First-principles data

Crystal	Space group	Functional	Magnetisation [T]	Spin polarisation at Fermi level [%]
K4CePa3N8	R-3m	r²SCAN	0.036	-64